Simulation summary

r2SCAN predicts that CoGe (cobalt monogermanide) (space group Pnma, orthorhombic) (spin polarisation off) has a D$_{calc}$ of 8.52 g/cm^3, a crystal binding energy relative to isolated atoms of 4.35 eV/atom and a DOS at E$_{F}$ of 0.729 per eV per atom. As measured, CoGe (Ni3Sn4 type, C2/m) has a density of 8.24 g/cm³ (pycnometric).
r²SCAN+rVV10 predicts that RbNi6In3Sb2 (space group P-3m1) has a D$_{calc}$ of 7.60 g/cm^3, a signed distance to the hull of all other phases (positive above) of 88 meV per atom, a crystal binding energy relative to isolated atoms of 3.83 eV/atom and a DOS at E$_{F}$ of 0.71 per eV per atom.
r2SCAN predicts that BaPt$_{4}$ intermetallic (space group R-3m, rhombohedral) has a D$_{calc}$ of 15.42 g/cm^3, a signed distance to the hull of all other phases (positive above) of 1 meV per atom, a crystal binding energy relative to isolated atoms of 5.58 eV/atom and a DOS at E$_{F}$ of 0.53 per eV per atom.
r2SCAN gives V$_{2}$LiCS$_{2}$ (space group P-3m1, trigonal) a D$_{calc}$ of 4.06 g/cm^3, a signed distance to the hull of all other phases (positive above) of 122 meV per atom, a crystal binding energy relative to isolated atoms of 5.09 eV/atom and a DOS at E$_{F}$ of 0.25 per eV per atom.
r2SCAN predicts that Pd$_{3}$In$_{7}$ intermetallic (space group Im-3m, cubic) has a D$_{calc}$ of 8.69 g/cm^3, a signed distance to the hull of all other phases (positive above) of -24 meV per atom, a crystal binding energy relative to isolated atoms of 3.37 eV/atom and a DOS at E$_{F}$ of 0.17 per eV per atom.
r2SCAN gives MoIr$_{5}$Pt$_{3}$ intermetallic (space group P4$_{2}$/mcm, tetragonal) a D$_{calc}$ of 20.67 g/cm^3, a signed distance to the hull of all other phases (positive above) of 10 meV per atom, a crystal binding energy relative to isolated atoms of 6.64 eV/atom and a DOS at E$_{F}$ of 0.68 per eV per atom.
r2SCAN predicts that bismuth niobium oxide (Bi$_{3}$NbO$_{7}$) (space group C222$_{1}$, orthorhombic) has a D$_{calc}$ of 8.44 g/cm^3, a signed distance to the hull of all other phases (positive above) of 17 meV per atom and a crystal binding energy relative to isolated atoms of 4.84 eV/atom.
r2SCAN predicts that Sc$_{2}$Ge$_{3}$Te (space group Cmcm, orthorhombic) has a D$_{calc}$ of 5.92 g/cm^3, a signed distance to the hull of all other phases (positive above) of 86 meV per atom, a crystal binding energy relative to isolated atoms of 4.38 eV/atom and a DOS at E$_{F}$ of 0.39 per eV per atom.
PBEsol gives Li11Ti24N36 (space group Pmmm) a D$_{calc}$ of 4.38 g/cm^3, a signed distance to the hull of all other phases (positive above) of 35 meV per atom and a DOS at E$_{F}$ of 0.09 per eV per atom.
r2SCAN gives K2BiPaO6 (space group P4/mmm) a D$_{calc}$ of 6.53 g/cm^3, a signed distance to the hull of all other phases (positive above) of 41 meV per atom, a crystal binding energy relative to isolated atoms of 5.03 eV/atom and a DOS at E$_{F}$ of 0.04 per eV per atom.
r2SCAN gives barium niobium oxide (BaNbO$_{3}$) (space group P23, cubic) a D$_{calc}$ of 6.05 g/cm^3, a signed distance to the hull of all other phases (positive above) of 191 meV per atom, a crystal binding energy relative to isolated atoms of 6.32 eV/atom and a DOS at E$_{F}$ of 0.20 per eV per atom.
r2SCAN predicts that MgSn$_{3}$ intermetallic (space group P3m1, trigonal) has a D$_{calc}$ of 4.85 g/cm^3, a signed distance to the hull of all other phases (positive above) of 93 meV per atom and a DOS at E$_{F}$ of 0.24 per eV per atom.